DFT results

Q: What does r2SCAN+rVV10 give for La₂UC₂ [P3̄m1, #164]?
A: The magnetic moment is 0.0 μB per atom.

Q: What does r2SCAN+rVV10 give for (AsCl₃)(AsF₃) [Pmn2₁, #31]?
A: The magnetic moment is 0.0 μB per atom.

Q: What does HSE06 give for CsClO4 [P-43m]?
A: The magnetic moment is 0.0 μB per atom.

Task: estimate the r2SCAN+rVV10 result for CuZn₂AlSe₄ [P4̄2c, #112].
Answer: magnetic moment 0.0 μB per atom

Task: estimate the r²SCAN result for Mg(ClO4)2 [R-3].
Answer: magnetic moment 0.0 μB per atom

Q: What does PBE give for CsCl-type titanium(III) nitride [Pm3̄m, #221]?
A: The magnetic moment is 0.0 μB per atom.

Task: estimate the r2SCAN+U result for chromium orthophosphate [Imma, #74].
Answer: magnetic moment 0.0 μB per atom

Task: estimate the r2SCAN+D3 result for trifluorophosphine sulfide [P2₁/c, #14].
Answer: magnetic moment 0.0 μB per atom

Task: estimate the r²SCAN result for MgTi₂Tl [P4/mmm, #123].
Answer: magnetic moment 0.0 μB per atom

Task: estimate the r²SCAN result for HfFe₆Al₆ [C2/m, #12].
Answer: magnetic moment 1.0 μB per atom

Task: estimate the r2SCAN+U result for KMgFeF₆ [Ima2, #46].
Answer: magnetic moment 0.0 μB per atom

Task: estimate the r2SCAN+rVV10 result for CsReF₆ [P1̄, #2] (remark: the magnetic order is undecided).
Answer: magnetic moment 0.2 μB per atom

Q: What does HSE06 give for lutetium oxide bromide [P4/nmm, #129]?
A: The magnetic moment is 0.0 μB per atom.

Q: What does PBE give for Li₄Y₃Mg₂Si₅ [Immm, #71]?
A: The magnetic moment is 0.0 μB per atom.

Q: What does r²SCAN give for HgNb2O6 [Pbcn]?
A: The magnetic moment is 0.0 μB per atom.

Task: estimate the r²SCAN result for Nb₅Ni₂Os₁₁ [Cmmm, #65].
Answer: magnetic moment 0.0 μB per atom

Task: estimate the r2SCAN+U+rVV10 result for Rb₂FeAuCl₆ [I4/mmm, #139].
Answer: magnetic moment 0.0 μB per atom

Q: What does PBE give for Mg2NbNi3Sb3 [P3m1]?
A: The magnetic moment is 0.0 μB per atom.

Q: What does r²SCAN give for CdGaF5 [Immm]?
A: The magnetic moment is 0.0 μB per atom.

Task: estimate the r2SCAN+rVV10 result for HgCdAsBr2 [P21/c].
Answer: magnetic moment 0.0 μB per atom

Task: estimate the r2SCAN+rVV10 result for Na₅MgGeSb [P6̄m2, #187].
Answer: magnetic moment 0.0 μB per atom

Q: What does r2SCAN+rVV10 give for Ca₄CrSe₅ [C2/m, #12]?
A: The magnetic moment is 0.0 μB per atom.

Q: What does r²SCAN give for Sr2Bi2Ti2OF2 [I4/mmm]?
A: The magnetic moment is 0.0 μB per atom.

Q: What does PBE give for La₂Be₃Si₃N₈ [P3, #143]?
A: The magnetic moment is 0.0 μB per atom.

Task: estimate the r2SCAN+U result for VIBr [Imma, #74].
Answer: magnetic moment 0.0 μB per atom

Task: estimate the r2SCAN+U result for RbFePdF₆ [I4̄, #82].
Answer: magnetic moment 0.0 μB per atom

Q: What does r2SCAN+rVV10 give for KLaTi2O6 [I-42m]?
A: The magnetic moment is 0.0 μB per atom.

Task: estimate the r²SCAN result for CsVTeO₆ [Ima2, #46].
Answer: magnetic moment 0.0 μB per atom

Task: estimate the r²SCAN result for Ca₂Fe₃As₄ [P2/c, #13].
Answer: magnetic moment 0.3 μB per atom

Task: estimate the r²SCAN result for gersdorffite (nickel arsenide sulfide) [P2₁3, #198] (remark: the magnetic order is undecided).
Answer: magnetic moment 0.1 μB per atom

Task: estimate the PBE result for URu₂Sb [P6₃/mmc, #194].
Answer: magnetic moment 0.0 μB per atom

Q: What does r²SCAN give for Y2TaReN6 [Pc]?
A: The magnetic moment is 0.0 μB per atom.